{"compound": "C substituting for one Si atom in the topmost atomic layer of Si-terminated C54 TiSi2(111)", "system": "a < b < c setting, C relaxes off-site", "method": "BEEF-vdW on rescaled rev-vdW-DF2 geometries", "remark": "the same calculation in rev-vdW-DF2 missed its lab check on pure metals; the clean surface is partly reconstructed", "substitution energy (C taken from gaseous CH4 minus 2 H2, Si returned to solid Si) [eV]": 2.28, "segregation energy (from the like site 4.4 Å deep, negative if this site is favored) [eV]": -1.72}
{"compound": "vacuum-separated HfO2 (001) slab containing 8 cation layers and constructed from the monoclinic structure (space group P21/c)", "system": "pristine surfaces, 2D lattice optimized, areas of the initial as-cut cell", "method": "LDA on r2SCAN+rVV10 geometries", "remark": "not checked against measurements", "surface energy (mean of both faces) [J/m2]": 1.82, "energy relative to the bulk monoclinic (P21/c) phase [meV per cation]": 373.8, "magnitude of the difference between its faces' vacuum levels [eV]": 0.00}
{"compound": "Ne–Cu pair (neutral atoms, isolated)", "system": "lowest-lying state found, measured from the free-atom dissociation limit", "method": "scalar-relativistic LDA", "remark": "not checked against measurements", "interaction energy (0.15 Å apart) [eV]": 9810.7, "interaction energy (0.2 Å apart) [eV]": 5577.8, "interaction energy (0.25 Å apart) [eV]": 3519.3, "interaction energy (0.3 Å apart) [eV]": 2363.8, "interaction energy (0.35 Å apart) [eV]": 1587.0, "interaction energy (0.4 Å apart) [eV]": 1089.3}
{"compound": "Au_2 cluster on the clean α-Al2O3(0001) surface", "system": "most favorable lying-down configuration", "method": "r2SCAN+rVV10", "remark": "the flat form isn't level", "shortest Au-Au distance within the cluster [Å]": 2.53, "shortest distance to a surface O atom [Å]": 2.15, "net Bader charge on the cluster [e]": -0.16, "net Hirshfeld spin moment on the cluster [μB]": 0.0, "adhesion energy against the free cluster frozen in this shape (positive if bound) [eV]": 2.14}
{"compound": "amorphous InGaZnO4 bearing 6.9 OH groups per square nanometer", "system": "Cl atom (bonded to Al, and to Zn of the surface; accepting an H bond from O) of intact adsorbed AlMe2Cl, adsorption density 0.86 nm⁻²", "method": "PBEsol ΔSCF on r2SCAN+rVV10 geometries", "remark": "not checked against measurements; one small patch, and a learned potential made the glass; the surface is metastable, as it has a lower form; a bond of the surface opens", "core-level Cl 2p3/2 binding-energy shift (relative to Cl bonded to Al in gaseous AlMe2Cl) [eV]": -1.31}
{"compound": "α-cristobalite SiO2(101) surface with 4.9 single silanol groups per nm²", "system": "band of the antisymmetric deformation of CH3 bonded to C (12 modes per cell) at the reacting site after the step O-H* + Mo(NtBu)2(NMe2)2 → O-Mo(NtBu)2(NMe2)* + HNMe2, simulation cell of 1.6 nm²", "method": "r2SCAN+rVV10", "remark": "such values missed their lab check in r2SCAN+rVV10; the product may have lower forms", "harmonic wavenumber of the band's lowest mode [cm-1]": 1454, "harmonic wavenumber of the band's highest mode [cm-1]": 1503}
{"compound": "a-InGaZnO (In:Ga:Zn = 1:1:4)", "system": "Zn atom (bonded to 4 O; 3.55 Å from the defect) at interstitial H (charge -1; as H on metal; nearest metals Zn at 1.7 Å, In at 1.9 Å, Zn at 2.5 Å, In at 2.9 Å and Zn at 3.2 Å)", "method": "HSE06 on r2SCAN geometries", "remark": "such values missed their lab check; a learned potential made the glass; usually not the lowest form at this charge", "quadrupole coupling C_Q of ⁶⁷Zn [MHz]": -36.7}
{"compound": "bare W(110)", "system": "reaction RuCpEt(CO)2 → Ru(C5H5)(CO)2* + Et* (RuCpEt(CO)2 = dicarbonyl(cyclopentadienyl)(ethyl)ruthenium), 1.13 nm² cell, gas at 10 Pa", "method": "transition-state theory on rev-vdW-DF2//r2SCAN+rVV10", "remark": "this method missed its lab check on sticking probabilities; with estimated vibrations", "log10 of the rate constant of the reaction from the adsorbed state in s⁻¹ (250 °C)": 8.3}